reaction AlH3Cl* + Cu* → AlH2Cl* + CuH* on Cu(111) / harmonic transition-state theory on RPBE//rev-vdW-DF2 (remark: the saddle is only one stage's, and another may be higher; DFT didn't follow the whole path) / log10 of the forward rate constant in s⁻¹ (200 °C, per site at unit coverages): 10.6 / log10 of the forward rate constant in s⁻¹ (300 °C, per site at unit coverages): 11.1 / log10 of the forward rate constant in s⁻¹ (400 °C, per site at unit coverages): 11.4 / log10 of the backward rate constant in s⁻¹ (300 °C, per site at unit coverages): 12.3